According to r²SCAN, PdCrPaO6 (P-31c) has a volume of 12 Å³ per atom.

According to r²SCAN+rVV10, triclinic C$_{22}$H$_{18}$Cr$_2$HgO$_{10}$ (P$\bar{1}$) has a nearest neighbours (H–C) of 1.08 Å, a nearest neighbours (C–O) of 1.16 Å, a nearest neighbours (C–C) of 1.41 Å, a nearest neighbours (Cr–C) of 1.82 Å and a nearest neighbours (Cr–Hg) of 2.72 Å.

At the r²SCAN shifted to the HSE06 gap level, trigonal RbNp(PO$_4$)$_2$ (P$\bar{3}$) shows an onset of direct absorption at 1 per μm of 3.16 eV, a calculated onset above band gap of 0.03 eV, an onset of direct absorption at 10 per μm of 3.97 eV, a direct absorption at 589 nm of 0.00 per μm and an efficiency of an ideal solar cell 0.5 μm thick by direct absorption of 1.4 %.

According to r²SCAN, monoclinic Zr$_4$Ir$_2$In$_5$ intermetallic (P2/m) has a states at the Fermi level of 0.36 per eV per atom.

According to r²SCAN, orthorhombic BaSn$_4$ intermetallic (Cmcm) has a mean Bader basin volume (Ba) of 26.9 Å³ and a mean Bader basin volume (Sn) of 31.6 Å³.

At the HSE level, La3Ta2N5S2 (I4/mmm) shows a calculated least direct gap of 1.22 eV, a calculated band gap with spin-orbit coupling of 1.05 eV and a calculated least direct gap with spin-orbit coupling of 1.09 eV.

According to r²SCAN, cubic perovskite rubidium lead fluoride has a calculated least direct gap slope with log volume of 4.32 eV and a hydrostatic bulk modulus of 45.3 GPa.

According to r²SCAN+rVV10, InPuCl4 (C2/c) has a net moment of 0.8 μB per atom.

According to r²SCAN, tetragonal SrPdCuGa$_2$ intermetallic (P4/nmm) has a shear modulus of 26.2 GPa, a Young's modulus of 69.8 GPa, a Poisson ratio of 0.33, a density of 6.89 g/cm³, a hydrostatic bulk modulus of 67.3 GPa and a universal anisotropy index of 2.6.

At the r²SCAN level, tetragonal strontium nickel platinum germanide (Sr$_2$NiPt$_4$Ge$_3$) (P$\bar{4}$m2) shows a plasma frequency of 3.40 eV, a rms Fermi velocity of 4.08 ×10⁵ m/s, a resistivity times mean free path of 18.6 ×10⁻¹⁶ Ω m², a lowest plasma frequency of 1.83 eV, a highest plasma frequency of 3.96 eV and a resistivity times mean free path along best axis of 14.0 ×10⁻¹⁶ Ω m².

According to r²SCAN, tetragonal Ca$_3$Mg$_2$ intermetallic (P4/mbm) has a shear modulus of 11.5 GPa, a Young's modulus of 29.6 GPa, a Poisson ratio of 0.29, a density of 1.60 g/cm³, a hydrostatic bulk modulus of 23.7 GPa and a universal anisotropy index of 1.6.

According to r²SCAN+rVV10, tetragonal silver manganese gallium selenide (Ag$_2$MnGaSe$_4$) (I$\bar{4}$) has a bulk modulus of 58 GPa.

According to r²SCAN, Sc4CoRu (P4/mmm) has a log moment slope with log volume of 0.84 and a hydrostatic bulk modulus of 78.7 GPa.

At the r²SCAN+rVV10 level, monoclinic thallium silver telluride (TlAgTe$_3$) (C2/c) shows a mean Bader basin volume (Tl) of 31.0 Å³, a mean Bader basin volume (Ag) of 23.1 Å³ and a mean Bader basin volume (Te) of 35.1 Å³.

According to r²SCAN+U+rVV10 shifted to the HSE06 gap, monoclinic potassium manganese bromide (K$_2$MnBr$_4$) (P2$_1$/m) has an onset of direct absorption at 1 per μm of 5.07 eV, a calculated onset above band gap of 0.19 eV, an onset of direct absorption at 10 per μm of 5.86 eV, a direct absorption at 589 nm of 0.00 per μm and an efficiency of an ideal solar cell 0.5 μm thick by direct absorption of 0.0 %.

According to r²SCAN, orthorhombic Ni$_5$RhCu$_2$ intermetallic (Immm) (remark: metallic, and in good metals electrons carry most of the heat) has a bulk over shear modulus of 2.32, a longitudinal sound speed of 5.80 km/s, a transverse sound speed of 3.04 km/s, a mean sound speed of 3.40 km/s, a Debye temperature of 451 K and a minimum lattice thermal conductivity of 1.3 W/(m K).